First-principles data

O2 adsorbed on amorphous HfO2 with 6.7 OH per nm², coverage 0.84 per nm², intact by r2SCAN+rVV10 (remark: one small patch, and a learned potential made the glass) -> deformation energy of the surface 0.00 eV, deformation energy of the adsorbate 0.00 eV, interaction energy of the deformed adsorbate and surface -0.28 eV, nonlocal dispersion term of the adsorption energy -0.16 eV, zero-point energy change on adsorption 0.02 eV, highest harmonic wavenumber of the adsorbate 1607 cm-1
hexamethyldisiloxane adsorbed on hydroxylated α-Al2O3(0001), with 15.3 bridging OH per nm², coverage 0.73 per nm², intact by r2SCAN+rVV10 -> deformation energy of the surface 0.01 eV, deformation energy of the adsorbate 0.05 eV, interaction energy of the deformed adsorbate and surface -0.83 eV, nonlocal dispersion term of the adsorption energy -0.49 eV